Computed values

gaseous MoO2(acac)2, name: bis(acetylacetonato)dioxomolybdenum | G0W0@ωB97X-D3(BJ)//ωB97X-D3(BJ) (remark: not checked against measurements) | negative of the energy of occupied level 25 relative to vacuum, counted from the highest, degenerate levels grouped 19.7 eV | negative of the energy of occupied level 26 relative to vacuum, counted from the highest, degenerate levels grouped 22.9 eV | negative of the energy of occupied level 27 relative to vacuum, counted from the highest, degenerate levels grouped 24.2 eV | negative of the energy of occupied level 28 relative to vacuum, counted from the highest, degenerate levels grouped 25.0 eV | negative of the energy of occupied level 29 relative to vacuum, counted from the highest, degenerate levels grouped 27.2 eV | negative of the energy of occupied level 30 relative to vacuum, counted from the highest, degenerate levels grouped 31.8 eV
gaseous Hf(NiPr2)(OMe)3, name: (diisopropylamido)trimethoxohafnium | G0W0@ωB97X-D3(BJ)//ωB97X-D3(BJ) (remark: not checked against measurements) | negative of the energy of occupied level 25 relative to vacuum, counted from the highest, degenerate levels grouped 24.7 eV | negative of the energy of occupied level 26 relative to vacuum, counted from the highest, degenerate levels grouped 26.9 eV | negative of the energy of occupied level 27 relative to vacuum, counted from the highest, degenerate levels grouped 29.8 eV